DFT results

formula & symmetry & case & method & remark & result \\
\hline
NiCu$_2$Al$_4$ & Cmmm & in the unit cell of IrCu$_2$Al$_4$ & BEEF-vdW & - & computed band gap 0.0 eV \\
Ba$_2$CaB$_2$O$_6$ & R-3m & - & TPSS & - & mean electron effective mass 0.50 m_e \\
VRh$_7$ & P-6m2 & - & TASK & - & density of states within about 0.2 eV of the Fermi level 1.116 states/eV per atom \\
Mn$_2$FeCoN$_4$ & I-4 & - & HSE06 & doubtful: it includes the strain energy of another functional's geometry & formation energy 0.5 eV/atom \\
ScGeBiTe$_4$ & - & atomically thin sheet, biaxially strained in plane by +0.5% & HSEsol & - & computed smallest direct gap 1.226 eV; hole mass (harmonic mean over directions) 0.423 m_e \\
Sr$_2$IrO$_4$ & P2/m & - & r²SCAN & - & mean distance from the Sr site to its 6 nearest neighbours 2.507 Å \\
Ga3AlPAs3 & P3m1 & +2% biaxial strain in the (10-10) plane, other dimensions held & GFN1-xTB (tight binding) & - & energy relative to the unstrained cell 7.642 meV/atom; mean in-plane stress, positive in tension 2.609 GPa \\
LiZrPdAl & P-43m & - & HSE06 & doubtful: it includes the strain energy of another functional's geometry & formation energy -0.6 eV/atom \\